DFT results

compound; space group; functional; shear modulus [GPa]; Young's modulus [GPa]
NiRu2B2; P4/mbm; r²SCAN; 139; 366